Simulation summary

| Crystal | Space group | Functional | Compression modulus [GPa] |
|---|---|---|---|
| Sc₃Ge₄ | Cmcm | r²SCAN+rVV10 | 93 |
| Pt₃KSi | P4mm | r2SCAN meta-GGA | 129 |
| IrMn₃Ta₂ | P6₃/mmc | r2SCAN meta-GGA | 172 |
| ZnBa₂Se₃ | Pnma | r²SCAN+rVV10 | 42 |
| Hf5ZrC6 | C2/m | r2SCAN meta-GGA | 243 |
| RuCd₈Hg₇Te₈S₈ | P1 | r²SCAN+rVV10 | 48 |
| AgSr₂Ba | Pnma | r2SCAN meta-GGA | 15 |
| Pt₅Ge₂ | C2/c | DFT (PBEsol) | 192 |
| Ga₂Ti₃N | P4₁32 | r2SCAN meta-GGA | 170 |
| VY₂O₅ | C2/c | r²SCAN+U | 96 |
| C₄H₄N₂S₂ | P2₁/c | r²SCAN+rVV10 | 14 |
| CeCa₄N₄ | C2/m | r2SCAN meta-GGA | 81 |